DFT results

single N-for-O substitution in an amorphous oxide with cation composition In:Ga:Zn = 2:1:1, O site originally coordinated by Zn (1.94 Å) and three In (2.12, 2.14 and 2.19 Å) | HSE06 (remark: a learned potential made the glass; not checked against measurements, and a related check on crystals missed; a single hole may be bound too weakly; one site in one model) | effective correlation energy U -0.62 eV
*SiFI2 → *SiI2 + *F on Mo3Si(110) (Si-terminated) | RPBE//rev-vdW-DF2 (remark: not checked against measurements) | reaction energy (each species adsorbed separately) 0.42 eV
electron ionization of gaseous Sn(OH)3 with neutral loss of Sn(OH)2 to leave OH⁺ and 2 free electrons | B2GP-PLYP-D3(BJ)//ωB97X-D3(BJ) (remark: not checked against measurements) | thermochemical threshold energy at 0 K 14.63 eV
a regular In-O bond near the interface of amorphous Al2O3 on amorphous In3GaZn2O8, 1.7 Å into the amorphous In3GaZn2O8 from interface 1, total charge 0, reaction: among the atoms of In-O + HF, a step that breaks In-O, Zn-O, O-Al and O-H and forms Ga-F, In-O, In-O and O-H | r²SCAN+rVV10 (remark: one path at one site in one model; a more direct path may be much lower; not checked against measurements) | energy of the transition state relative to the neutral site alone and HF in the gas 0.51 eV
gaseous PdO(OH)⁻, triplet, anion of: hydroxooxopalladium | B2GP-PLYP-D3(BJ)//ωB97X-D3(BJ) (remark: the singlet is spin-contaminated, so the true gap is probably about twice this) | electronic energy of the singlet relative to the triplet 0.83 eV
gaseous MoMe5⁻, triplet, anion of: pentamethylmolybdenum | ωB97M-V//ωB97X-D3(BJ) (remark: the singlet is spin-contaminated, so the true gap is probably about twice this) | electronic energy of the singlet relative to the triplet 0.42 eV
Ti(NH)I3 on N/Ti-terminated TiN(100) | optB88-vdW//rev-vdW-DF2 (remark: the same calculation in rev-vdW-DF2 missed its lab check) | formation energy (against Ti(s), HI(g), NH3(g) and H2(g)) -7.77 eV
MeNH2 adsorbed on fluorinated monoclinic HfO2(-111), with 18.3 F per nm², non-dissociative adsorption, θ = 0.76 nm⁻² | RPA@PBEsol//r²SCAN+rVV10 (remark: not checked against measurements; the surface is metastable, as it has a lower form; a bond of the surface opens) | adsorption energy (negative if bound) -1.58 eV
aqueous conversion of [Ce(C6H5O2)(H2O)7]²⁺ (capped square antiprismatic, doublet, ligand bound by 1 phenolic O and 1 phenolic OH, protonated at coordinated phenolic O) to [Ce(C6H5O2)(H2O)6]²⁺ (square antiprismatic, doublet, ligand bound by 1 phenolic O and 1 phenolic OH, protonated at coordinated phenolic O), balanced by liquid water; ligand, in any protonation state: catecholate | PBE0-D3(BJ)/SMD//B3LYP-D4 with no outer waters (remark: not checked against measurements) | standard Gibbs energy change at 25 °C -9.4 kJ/mol
diamond cubic Si (Fd-3m), Al on Si's site next to interstitial Co, charge 0, spin 1, about C3v symmetry, nucleus: Si with 4 Si at 2.35 to 2.36 Å, 4.53 Å from the atom with the most spin, mean of 3 alike | PBEsol on HSE06 geometries (remark: the isotropic part lacks core polarization) | isotropic ²⁹Si hyperfine coupling a -3.48 MHz | axial ²⁹Si hyperfine coupling b (A∥ = a + 2b) -0.58 MHz
the reaction Mo(Cp)* + O* → Mo* + cyclo[CH(O)CHCHCHCH]* on Mo(111) | harmonic transition-state theory on r²SCAN+rVV10//rev-vdW-DF2 (remark: the same calculation in rev-vdW-DF2 missed its lab check on barriers; a lower path, on which other bonds change too, may exist; only an estimate, as no saddle converged) | log10 of the forward rate constant in s⁻¹ (200 °C, per site at unit coverages) -25.2 | log10 of the forward rate constant in s⁻¹ (300 °C, per site at unit coverages) -18.5 | log10 of the forward rate constant in s⁻¹ (400 °C, per site at unit coverages) -13.9 | log10 of the backward rate constant in s⁻¹ (300 °C, per site at unit coverages) 0.4
a-Si2N2O with NH2, OH and NH surface densities of 1.7, 3.4 and 3.4 nm⁻², reaction N-H* + SiH3Me → N-SiH2Me* + H2 (SiH3Me = methylsilane), lateral cell area: 1.18 nm² | r²SCAN+rVV10 (remark: its edge-sharing tetrahedra may be unusually reactive; one patch of a glass that a learned potential made; the slab has a lower form) | length of the new Si-N bond in the product 1.73 Å
gas-phase CoOCl2 fragmenting into CoCl2 and atomic oxygen | r²SCAN-D4//ωB97X-D3(BJ) (remark: not checked against measurements) | bond dissociation energy at 0 K 2.88 eV
reaction RuCl2Br2(g) + e⁻ → RuCl2Br⁻(g) + Br(g) | CCSD(T)//ωB97X-D3(BJ) (remark: not checked against measurements; some of this molecule's thresholds have a large triples correction) | thermochemical threshold energy at 0 K -1.87 eV
unpassivated Ir(111) surface, reaction TaCl5 → TaCl4* + Cl* (dissociative adsorption), 1.02 nm² slab cell | rev-vdW-DF2//r²SCAN+rVV10 (remark: r2SCAN+rVV10 missed its lab check on barriers) | activation barrier (from the adsorbed state) 0.25 eV | transition-state energy (relative to the separated reactants) -1.98 eV | reverse barrier 0.37 eV
clean (111) facet of Cu, HfCl4 adsorbed on a full inhibitor layer of butyl(dimethylamino)dimethylsilane (bound by SiMe2(nBu)(NMe2) → SiC8H20N* + ½ H2; 1.3 per nm²), 1.48 nm² surface unit cell, gas-phase pressure of 10 Pa | transition-state theory on r²SCAN+rVV10 (remark: not checked against measurements; it binds more strongly between the inhibitors; rates may be too high at low temperature; with estimated vibrations) | log10 of the equilibrium fractional coverage by the intact molecule, ignoring reactions (250 °C) -8.0